Computed values

Compound, Case, Theory, Remark, Mean length of the stretching bonds [Å]
"SiO2(101) (α-cristobalite, 4.9 single silanols/nm²)", "band of the O-H stretch of OH bonded to Si (the lower in wavenumber of 2 such; one mode per cell) at the reacting site after the step O-SiMe3* + Al2Me6 → O-Al2Me5* + SiMe4 (earlier: SiMe3(NMe2) binds at O-H and loses NMe2 as HNMe2), 1.6 nm² cell", PBEsol, the product may have lower forms, 0.974